When the WSi (101) surface (space group P4/nmm) (thickness t = 11.0 Å) is calculated with DFT-r2SCAN, the work function φ is 4.81 eV.
When a neutral N vacancy (site 2 of 8) in InGa4Al3N8 (space group Cm) (32-atom cell) is calculated with r²SCAN+rVV10, the total spin moment ms of the cell is 1 μB and the maximum site-projected spin moment is 0.059 μB.